We ran DD-PBE0 on HSE06 geometries on the (Fᵢ–Mg_Zn) defect complex in InGaZnO₄ (P2/m) (Ga and Zn ordered in rows, charge 0, spin 1/2, about C1 symmetry, nucleus: Mg with 1 F at 1.88 Å and 5 O at 1.96 to 2.18 Å, part of the defect, 2.18 Å from the atom with the most spin) (remark: a lower, rearranged state exists) and found that its ²⁵Mg nuclear quadrupole coupling constant is -10.8 MHz and its local spin population from Voronoi analysis is 0.002 electrons.

When rutile TiO₂ with 2 Ti replaced by Al and 1 oxygen vacancy in a supercell of 8 formula units (epitaxial (101) film at +2% biaxial strain, lowest in energy of the configurations tested, P1, referred to ideal rutile axes, mechanically clamped monodomain at 0 K) is calculated with r2SCAN+rVV10 with PBEsol's Born charges and ε∞ (remark: this method missed its lab check; the cell is polar, so this may be a frozen ferroelectric's response; undoped rutile TiO2 comes out much too soft), the mean static dielectric constant ε0 is 45.2, the out-of-plane static κ is 62.8, the zero-frequency relative permittivity along a is 27.6, the εb(0) is 28.6 and the static dielectric constant along c is 79.4.

We ran optB88-vdW//rev-vdW-DF2 on MoO₂NBr* → MoO₂N* + Br* on the Mo/N-terminated β-Mo₂N(001) surface (remark: this method puts whole depositions too far uphill) and found that its reaction energy at infinite separation of the adsorbed species is -0.34 eV.

We ran RPBE//r2SCAN+rVV10 on the reaction Al* + 3 HCl(g) + 2 NH3(g) → Al vacancy holding 3 H + AlCl3(NH3)2(g) at a top Al atom (originally bonded to 3 O) on a-Al₂O₃ surface, no adsorbates (lateral cell area of 1.11 nm²) (remark: not checked against measurements; one patch of a glass that a learned potential made) and found that its overall reaction energy per atom removed is -3.74 eV.

We ran ωB97X-D3(BJ) on the gas-phase reaction Si(CH3)3(NHSi(CH3)3) + SiH(NH2)3 → SiH(CH3)3 + Si(CH3)3(NHSi(NH2)3) (second reactant: a molecular model of a hydride on nitride; surface modeled: silicon nitride) and found that its internuclear separation of the reacting Si–N bond in the first reactant is 1.73 Å, its MBO(Si–N) for the reacting bond in the first reactant is 1.08, its q(Si) at the reaction center of reactant 1 (Hirshfeld) is 0.42 e, its reacting Si-H bond distance in reactant 2 is 1.49 Å, its Mayer bond order of the reacting Si-H bond in the second reactant is 0.95 and its Hirshfeld (stockholder) charge of silicon in the second reactant is 0.42 e.

When surface decomposition of Ta(CH₃)* to Ta(CH₂)* + H* on the Si termination of TaSi₂(101̄2) is calculated with rev-vdW-DF2 (remark: this method missed its lab check; the barrier may be too low, as DFT didn't follow the whole path), the activation energy from the adsorbed reactant is 1.04 eV.

When the point defect Cu_Ti in anatase TiO₂ (I4₁/amd) (charge +1, spin 2, about Cs symmetry, nucleus: Cu with 6 O at 1.94 to 2.04 Å, part of the defect and with the most spin) is calculated with DD-PBE0 on HSE06 geometries (remark: not checked against measurements; a lower, rearranged state exists), the ⁶³Cu quadrupole coupling constant CQ is -5.36 MHz.

When the reaction Hf* + 2 B(CH3)3(g) → [2 B in Hf's place, with 2 CH3 adsorbed]* + Hf(CH3)4(g) at a top Hf atom (originally bonded to 6 O) on m-HfO₂(1̄11), clean surface (lateral cell area of 1.31 nm²) is calculated with ωB97M-V//r2SCAN+rVV10 (remark: not checked against measurements), the calculated reaction energy of the conversion reaction is 3.65 eV.

When an O atom (bonded to 2 Ga and 1 Zn; 2.83 Å from the defect) at an O vacancy holding one H (charge +1; as H on metal; the missing O was bonded to 1 In and 2 Ga; nearest metals Ga at 1.9 Å, In at 2.5 Å, Ga at 2.9 Å, Ga at 2.9 Å and Ga at 3.3 Å) in amorphous In-Ga-Zn-O (In:Ga:Zn = 1:4:1) is calculated with LAK on r2SCAN geometries (remark: such values missed their lab check; a learned potential made the glass; the sign means little, as η is near 1), the ¹⁷O QCC (C_Q) is -4.59 MHz.

We ran transition-state theory on RPBE//r2SCAN+rVV10 on the etch step (*Si)2(*SiH)Si(OH) + H2O(g) → (*Si)2Si(OH)2 + *SiH2 (H2O breaking the Si-Si dimer bond) on H-terminated Si(100)-(2×1), one H per dimer atom (lateral cell area of 1.18 nm²) (remark: r2SCAN+rVV10 missed its lab check on barriers) and found that its log10 of the reaction rate per free site (s⁻¹) from the gas at 1 Torr and 25 °C is -22.2, its log10 of the reaction rate per free site (s⁻¹) from the gas at 1 Torr and 250 °C is -11.7 and its log10 of the reaction rate per free site (s⁻¹) from the gas at 1 Torr and 600 °C is -6.0.

We ran DFT (PBEsol) on Cu₂TiAl (Fm3̄m) (remark: not checked against measurements) and found that its areal ballistic conductance for transport normal to the (001) plane is 0.613 ×10¹⁵ S/m², its areal ballistic conductance for transport normal to the (110) plane is 0.654 ×10¹⁵ S/m², its areal ballistic conductance for transport normal to the (111) plane is 0.697 ×10¹⁵ S/m² and its direction-averaged specific Sharvin conductance is 0.661 ×10¹⁵ S/m².

We ran r2SCAN meta-GGA on a free-standing [010] NW (diameter 1.32 nm) of TiSi₂ (Fddd) (a shortest and c longest, Ti₂₇Si₅₄ per period, 81 atoms in total, 300 K, current parallel to the wire) (remark: not checked against measurements; partly reconstructed from the ideal cut; the k-mesh may miscount a channel) and found that its ballistic Landauer conductance is 5.58 G₀, its ballistic conductance normalised to cross-sectional area is 0.314 ×10¹⁵ S/m², its per-area ballistic conductance ratio (G/A)/(G/A)_bulk is 0.529 and its conductivity relative to bulk at the same constant relaxation time is 0.179.

We ran r2SCAN+rVV10 on HF/θ-TaN(0001), bare Ta termination (coverage 1.12 per nm², reacted: split into F (on Ta) and H (on Ta), 1 F-H bond opened) (remark: the surface is metastable, as it has a lower form) and found that its closest bonding distance of adsorbate F to surface Ta is 2.17 Å and its closest bonding distance of adsorbate H to surface Ta is 1.99 Å.

We ran r2SCAN + Boltzmann transport with electron-phonon scattering on delta-AuSn (P6₃/mmc) (remark: this method missed its lab check) and found that its electron-phonon resistivity at 295 K along [100] is 10.7 μΩ cm, its c-axis phonon-limited resistivity at 295 K is 14.7 μΩ cm, its phonon-limited electrical resistivity at 295 K from the direction-averaged conductivity is 11.7 μΩ cm and its electron mean free path λ at 295 K, from the ρλ product and the phonon-limited resistivity is 9.40 nm.

We ran scalar-relativistic ωB97M-V on a single gas-phase pair of neutral Cu and Lu atoms (lowest state found, referenced to the free atoms) (remark: not checked against measurements) and found that its interaction energy ΔE_int at 1.4 Å is 20.66 eV, its interaction energy ΔE_int at 1.5 Å is 12.86 eV, its interaction energy ΔE_int at 1.6 Å is 7.947 eV, its interaction energy ΔE_int at 1.8 Å is 2.532 eV, its interaction energy ΔE_int at 2 Å is -0.136 eV and its interaction energy ΔE_int at 2.2 Å is -1.444 eV.

We ran r2SCAN ΔSCF on r2SCAN+rVV10 geometries on a Ti atom (bonded to 4 Br) of gaseous titanium tetrabromide (TiBr4) (isolated gas-phase molecule) (remark: its calibration, in a metal, may not carry over; less sure for a transition metal in a compound) and found that its Ti 2p3/2 photoelectron peak position on a vacuum-referenced binding-energy scale calibrated with one experimental line is 464.14 eV.

When one excess H2O in molecular or dissociated (2 OH) form in a-InGaZnO (In/Ga/Zn = 2/3/1) (averaged over sites lining the voids) is calculated with DD-PBE0 (remark: a learned potential made the glass; not checked against measurements, and a related check on crystals missed), the E(2 OH) − E(intact molecule) is -0.60 eV.

We ran r2SCAN meta-GGA on a free-standing (0001) slab, 1.85 nm thick, of WC (P6̄m2) (13 atomic layers, W-terminated on both sides, T = 300 K, transport along [112̄0], projected onto atomic spheres) and found that its relative contribution of atomic layer 1 from the top (tungsten) to the ballistic conductance is 24.2 %, its relative contribution of atomic layer 2 from the top (carbon) to the ballistic conductance is 2.8 %, its relative contribution of atomic layer 3 from the top (tungsten) to the ballistic conductance is 9.4 %, its relative contribution of atomic layer 4 from the top (carbon) to the ballistic conductance is 1.1 %, its relative contribution of atomic layer 5 from the top (tungsten) to the ballistic conductance is 7.8 % and its relative contribution of atomic layer 6 from the top (carbon) to the ballistic conductance is 0.8 %.

We ran harmonic transition-state theory on RPBE//rev-vdW-DF2 on surface decomposition of SiH₂Cl* to SiHCl* + H* on the Si termination of tetragonal-phase MoSi₂(112) (remark: no saddle, as the path falls straight to the products) and found that its decadic logarithm of the forward rate coefficient in s⁻¹ at 200 °C is 5.6, its decadic logarithm of the forward rate coefficient in s⁻¹ at 300 °C is 6.7, its decadic logarithm of the forward rate coefficient in s⁻¹ at 400 °C is 7.5 and its log10 of the reverse reaction rate per site in s⁻¹ at unit coverages and 300 °C is 5.4.

We ran optB88-vdW//PBE0-D3(BJ) on the gas-phase reaction AlH2(CH3) → AlH2 + CH3 (remark: not checked against measurements) and found that its molar reaction enthalpy at 298 K is 325.6 kJ/mol.

We ran DD-PBE0 on a-In₂O₃:Cl_i (at a site where it relaxes in charge state -1 to a chloride ion with Cl–In bond lengths of 2.52, 2.68 and 2.81 Å, Fermi level at the CBM, relative to ½Cl₂) (remark: a learned potential made the glass; not checked against measurements; one site in one model; includes a lasting rearrangement of the glass) and found that its defect formation energy, q = -1 is -0.10 eV.

When surface decomposition of CH₃C(CH₂)OH* to CH₃C(CH)OH* + H* on the Si termination of CoSi₂(111) is calculated with RPBE//rev-vdW-DF2 (remark: not checked against measurements), the reaction energy at infinite separation of the adsorbed species is -0.11 eV.

When CH₂NH(ads) → CH₂N(ads) + H(ads) on the Mo(111) surface is calculated with harmonic transition-state theory on RPBE//rev-vdW-DF2, the decadic logarithm of the forward rate coefficient in s⁻¹ at 200 °C is 2.9, the decadic logarithm of the forward rate coefficient in s⁻¹ at 300 °C is 4.7, the decadic logarithm of the forward rate coefficient in s⁻¹ at 400 °C is 5.9, the log10 of the reverse reaction rate per site in s⁻¹ at unit coverages and 300 °C is 1.9 and the log10 of the reactive sticking probability at 300 °C is 0.0.

When the point defect v_Si in alpha-quartz SiO₂ (P3₂21) (total magnetization (μB): 1 for q = -1, 0 for q = -2, metastable minimum for q = -1) is calculated with r2SCAN meta-GGA (remark: one charge is never the lowest (negative U); such energies were too low in their lab check), the vertical PL energy, conduction band electron captured by the defect at q = -1 is 2.29 eV, the vertical optical ionization energy, electron to the conduction band, initial charge state -2 is 4.63 eV, the photon energy of vertical emission on hole capture at charge -2, if radiative is 1.98 eV and the vertical photoionisation energy for hole release from charge state -1 is 4.32 eV.

We ran r2SCAN+rVV10 on substitutional point defect Pb_B in an unsupported h-BN monolayer (remark: such values missed their lab check) and found that its (0/+1) charge transition level above the VBM is -0.32 eV, its defect level ε(+1/0) with respect to the vacuum level is -6.36 eV, its (−1/0) charge transition level above the VBM is 1.69 eV and its defect level ε(0/-1) with respect to the vacuum level is -4.35 eV.

When one Hf atom on free-standing pristine monolayer 1T-HfSe2 is calculated with HSE06+rVV10 on r2SCAN+rVV10 geometries (remark: the same calculation in r2SCAN+rVV10 missed its lab check; may not be converged), the E_sheet + E_free atom − E_sheet+atom at the most stable site is 4.49 eV and the energy of the transition state for crossing the sheet, with the free atom as zero is -2.74 eV.

We ran HSE06 hybrid DFT on the (Hᵢ–Fe_Ga) defect complex in GaN (charge +1, spin 5/2, about C3v symmetry, nucleus: Ga with 4 N at 1.90 to 2.01 Å and 1 Fe at 2.65 Å, 2.65 Å from the atom with the most spin, mean of 3 alike) and found that its local spin population from Voronoi analysis is 0.001 electrons, its p contribution to the site's PAW-sphere spin magnetisation is -0.004 electrons and its d contribution to the site's PAW-sphere spin magnetisation is 0.007 electrons.

We ran a mean-field microkinetic model on rev-vdW-DF2 (worse than guessing on published processes) on thermal ALD of Ru on Ru(0001) from Ru(Me-amd)2(CO)2, then NH3, then H2 (doses: 10 Pa for 2 s then 100 Pa for 10 s then 100 Pa for 10 s, with 5 s purges, Me-amd: N,N'-dimethylacetamidinate) (remark: this model missed its lab check; the model has no sink for the precursor's carbon, so any that stays limits growth; no sign that the precursor is stable; rests on which adsorbates are assumed to crowd each other; the precursor may go on decomposing, so the real window may end far lower; the film may be impure) and found that its T_max of the ALD window (temperature scan from 50 to 400 °C) is 400 °C.

We ran TASK on r2SCAN geometries on InP:Ge (F-43m, N_Ge = 7.3×10²⁰ cm⁻³, 3.7% of P sites) (periodic dopant array, charge state q = 0, cell fixed to the undoped r2SCAN+rVV10 lattice, no SOC) (remark: the same calculation in HSE06 missed its lab check) and found that its doping-induced increase in optical bandgap is 0.156 eV.

When O bound to the Ru vacancy in RuSi (Pm3̄m) (O with 2 Si and 1 Ru neighbors, including Ru vacancy formation, chemical potentials from gaseous O₂ for O and the pure element for Ru) is calculated with r2SCAN meta-GGA (remark: not checked against measurements), the energy of solution ΔE_sol (ZPE not included) is 1.18 eV and the E_sol (with ZPE) is 1.22 eV.

When the AbBcA BaCcB structure of bilayer α-In₂Se₃ with octahedral sides in and tetrahedral sides out (biaxial strain of -2%, stacking sequence read from the bottom up, capital letters denote anions) is calculated with r2SCAN+rVV10 (remark: not checked against measurements; a layer's own planes slip at some shifts, so it may keep its form only by symmetry), the computed Eg is 1.06 eV.

When a Ga atom (with a share of the trapped electrons; neighbours O at 1.87, 1.94, 1.97 and 2.32 Å; nearest metal In at 2.78 Å; 1.45 Å from the defect) at an O vacancy (charge 0; the missing O was bonded to 2 In and 1 Ga; nearest metals Ga at 1.4 Å, In at 1.8 Å, In at 2.3 Å, Zn at 2.7 Å and Zn at 3.4 Å) in amorphous In-Ga-Zn-O (In:Ga:Zn = 4:2:3) is calculated with r2SCAN ΔSCF (remark: not checked against measurements; a learned potential made the glass), the EB(Ga 2p) − ⟨EB(Ga 2p, defect-free film)⟩ is -0.41 eV.